First-principles data

HSEsol gives AlCu2PtSc4 (R-3m) a DOS within ~0.4 eV of E_F of 0.503 states/eV per atom. optPBE-vdW predicts that HfNi2Rh (P4/mmm) has a DOS within ~0.4 eV of E_F of 0.855 states/eV per atom, an electron spin polarization in an energy window around E_F of -9.36 % and a highest spin moment of any atom of 0.123 μ_B. rVV10 gives a neutral vacancy on the Se sublattice (V_{Se}) (site 1 of 3) in S5Se3TaW3 (P1) (24-atom host supercell) a DOS within ~0.4 eV of E_F of 0.347 states/eV per atom. revTPSS gives Pt substituting for Co (12-fold site) in Co2Al5 (P63/mmc) (1 in 8) a DOS within ~0.4 eV of E_F of 0.272 states/eV per atom. WC gives HW (P-3m1) a DOS within ~0.4 eV of E_F of 0.372 states/eV per atom. DFT-PBEsol gives PRhTa (P31m) (remark: doubtful: the average over energy may be far from the value at the Fermi level itself, and can even change the other way) a DOS within ~0.4 eV of E_F of 0.532 states/eV per atom. DFT-HSE06 gives Mg2Pd3Si (R-3m) a DOS within ~0.4 eV of E_F of 0.192 states/eV per atom. DFT-HSE06 gives neutral Ne in an interstitial position (Ne_{i}) in Ag2Al6Ga (C2/m) (27-atom host supercell) a DOS within ~0.4 eV of E_F of 0.285 states/eV per atom. DFT-HSE06 predicts that Ti3Ir2Ga3 (P-62m) has a DOS within ~0.4 eV of E_F of 0.255 states/eV per atom. r2SCAN+SOC gives a neutral Zr antisite on the Au site (Zr_{Au}) (next to 5 Au and 5 Zr) in Au3PdZr2 (P4mm) (24-atom host supercell) a DOS within ~0.4 eV of E_F of 0.604 states/eV per atom. r2SCAN+rVV10 gives AuInSn (Cm) a DOS within ~0.4 eV of E_F of 0.347 states/eV per atom. HSE12 predicts that a Mg-for-Ca substitution (Mg_{Ca}) in Ca2In9La (P4/mmm) (substituted fraction x = 1/4) has a DOS within ~0.4 eV of E_F of 0.391 states/eV per atom. r2SCAN+SOC predicts that a Sb-for-Ge substitution (Sb_{Ge}) in Ge2Pt3Si2 (P-1) (substituted fraction x = 1/10) has a DOS within ~0.4 eV of E_F of 0.282 states/eV per atom. DFT-HSE06 gives a neutral vacancy on the Co sublattice (V_{Co}) (site 2 of 5) in B4Co5FeMn2 (Cm) (36-atom host supercell) a DOS within ~0.4 eV of E_F of 0.199 states/eV per atom, an electron spin polarization in an energy window around E_F of -9.87 %, a net spin magnetic moment per cell of 46.88 μ_B and a highest spin moment of any atom of 3.231 μ_B. DFT-r2SCAN gives a neutral vacancy on the Ni sublattice (V_{Ni}) in BaGa2Ni2 (I4/mmm) (25-atom host supercell) a DOS within ~0.4 eV of E_F of 0.639 states/eV per atom. r2SCAN+SOC gives a vanadium-for-Nb substitution in CMoNbRu (P-6m2) (substituted fraction x = 1/8) a DOS within ~0.4 eV of E_F of 0.598 states/eV per atom. vdW-DF2 predicts that a Pd-for-Pt substitution (Pd_{Pt}) (site 1 of 3) in Pt5Ta4Zn (P4/mmm) (10% Pd-doped) has a DOS within ~0.4 eV of E_F of 0.531 states/eV per atom. r2SCAN+D3(BJ)-ATM predicts that a S-for-O substitution (S_{O}) (next to 2 Ru) in Ba3O9Ru2Zr (P6_3/mmc) (substituted fraction x = 1/18) has a DOS within ~0.4 eV of E_F of 0.434 states/eV per atom. vdW-DF3-opt2 gives In6Mg5Sr (Cmmm) a DOS within ~0.4 eV of E_F of 0.416 states/eV per atom. DFT-HSE06 gives ordered Hf0.25Zr0.75Co (Pmmm) a DOS within ~0.4 eV of E_F of 0.877 states/eV per atom. DFT-r2SCAN predicts that Fe15GaGe4 (P4/mmm) has a DOS within ~0.4 eV of E_F of 0.466 states/eV per atom, an electron spin polarization in an energy window around E_F of -3.92 % and a highest spin moment of any atom of 2.742 μ_B. HISS predicts that ordered Ta0.75Nb0.25C (Fmm2) has a DOS within ~0.4 eV of E_F of 0.596 states/eV per atom. DFT-r2SCAN predicts that a neutral C vacancy in MgY2ScC (P4/mmm) (30-atom cell) has a DOS within ~0.4 eV of E_F of 0.803 states/eV per atom. GFN1-xTB (tight binding) gives TiSe2 (C2/m) a DOS within ~0.4 eV of E_F of 1.776 states/eV per atom. r2SCAN+rVV10 gives a Zn-for-Al substitution (Zn_{Al}) (site 1 of 3) in Al5Rh4Ta (P4/mmm) (substituted fraction x = 1/20) a DOS within ~0.4 eV of E_F of 0.269 states/eV per atom. DFT (LDA) gives Al7Co3Ni2Pt2 (P2/m) a DOS within ~0.4 eV of E_F of 0.555 states/eV per atom, an electron spin polarization in an energy window around E_F of -5.09 % and a highest spin moment of any atom of 0.394 μ_B. DFT-r2SCAN gives neutral B in an interstitial position (B_{i}) in Hf5IrNi2 (Fmmm) (32-atom host supercell) a DOS within ~0.4 eV of E_F of 0.827 states/eV per atom. DFT (LDA) gives Ga4Pd3Pt (R3) a DOS within ~0.4 eV of E_F of 0.265 states/eV per atom. DFT-r2SCAN gives a Zn-for-Ga substitution (Zn_{Ga}) in GaNiPd (P4/nmm) (substituted fraction x = 1/8) a DOS within ~0.4 eV of E_F of 0.612 states/eV per atom. DFT-HSE06 predicts that Ga substituting for In (site 1 of 3) in PdIn6 (P4/mmm) (1 in 24) has a DOS within ~0.4 eV of E_F of 0.403 states/eV per atom. AM05 gives Y3SnTe2 (Immm) a DOS within ~0.4 eV of E_F of 0.334 states/eV per atom. DFT-r2SCAN predicts that a neutral vacancy on the La sublattice (V_{La}) (site 3 of 5) in BiLa14Mg (P4/mmm) (32-atom host supercell) has a DOS within ~0.4 eV of E_F of 1.415 states/eV per atom.